Computed values

According to r2SCAN meta-GGA, AgGaAl6 (space group P4/mmm) has a spectral width of the indefinite-permittivity range of 0.00 eV and an average interband contribution to Im(ε) in the 800–2500 nm range of 76.
According to r²SCAN+rVV10 shifted to the HSE06 gap, FrRbCu2Te2 (space group Cm, #8) has a calculated E_onset − Eg of 0.46 eV, a direct absorption edge (α = 10 μm⁻¹) of 2.97 eV, a direct optical absorption coefficient α at λ = 589 nm of 1.8 per μm and a limiting efficiency of a 0.5-micrometre-thick solar cell based on the direct absorption spectrum of 23.1 %.
At the r2SCAN meta-GGA level, CuMnIn4S8 (space group R3m, #160) shows a V/N of 21.3 A^3/atom.
At the r²SCAN+rVV10 level, BiAlBr6 (space group P-1, #2) shows an average QTAIM atomic volume of Bi of 23.1 Å^3, an average QTAIM atomic volume of Al of 5.3 Å^3 and an average QTAIM atomic volume of Br of 38.1 Å^3.
At the r²SCAN+U level, MgCoF5 (space group Immm) shows an electric field gradient (EFG) Vzz at magnesium nuclei of -3.02 ×10²¹ V/m², an asymmetry parameter of the electric field gradient at Mg of 0.72, an absolute value of eQV_zz/h at the magnesium nucleus of 14.5 MHz, a Mg NQR frequency ν_NQR (highest line) of 4.02 MHz, an electric field gradient (EFG) Vzz at cobalt nuclei of 22.7 ×10²¹ V/m² and an asymmetry parameter of the electric field gradient at Co of 0.14.
At the r2SCAN meta-GGA level, Li3SbS3 (space group Pna21, #33) shows an energy separation between the two highest valence bands of 0.00 eV.
According to r²SCAN+rVV10, K3Er2BiTe6 (space group C2/m) has a ΔHf of -1.33 eV per atom.
At the r²SCAN+rVV10 shifted to the HSE06 gap level, KTlRuO4 (space group P-1) shows a refractive index at 22° from [001] at a wavelength of 589 nm of 2.38, a refractive index at 589 nm for light polarized at 19° to b of 2.67 and a principal refractive index at 589 nm (43° from a) of 2.75.